First-principles data

## isolated slab with 6 metal-atom layers built from bulk P42/nmc ZrO2 in the (110) orientation, hkl for a 3.6 × 3.6 × 5.2 Å cell, 1 O_ads (peroxo) per 26 Å² cell per side
r2SCAN+rVV10 results
remark: not checked against measurements; it may have no barrier to the lower form; only metastable
bond length averaged over cation layer 1 as counted from each of the two surfaces: 2.136 angstrom
bond length averaged over cation layer 2 as counted from each of the two surfaces: 2.166 angstrom
bond length averaged over cation layer 3 as counted from each of the two surfaces: 2.155 angstrom

## isolated slab with 12 metal-atom layers built from bulk P42/nmc HfO2 in the (110) orientation, clean slab, indexed to a 3.6 × 3.6 × 5.2 Å bulk cell
r2SCAN+rVV10 results
remark: not checked against measurements; it may have no barrier to the lower form; only metastable
bond length averaged over cation layer 1 as counted from each of the two surfaces: 2.036 angstrom
bond length averaged over cation layer 2 as counted from each of the two surfaces: 2.109 angstrom
bond length averaged over cation layer 3 as counted from each of the two surfaces: 2.151 angstrom
bond length averaged over cation layer 4 as counted from each of the two surfaces: 2.155 angstrom
bond length averaged over cation layer 5 as counted from each of the two surfaces: 2.149 angstrom
bond length averaged over cation layer 6 as counted from each of the two surfaces: 2.144 angstrom

## free-standing (011) slab of monoclinic (P21/c) Hf0.5Zr0.5O2 with 4 cation layers, alternating Hf and Zr planes, bare surfaces
r2SCAN+rVV10 results
remark: not checked against measurements
bond length averaged over cation layer 1 as counted from each of the two surfaces: 2.068 angstrom
bond length averaged over cation layer 2 as counted from each of the two surfaces: 2.123 angstrom